DFT results

At the MS2 level, MgIn2Se4 [P-42m] shows a V/N of 28.4 A^3/atom.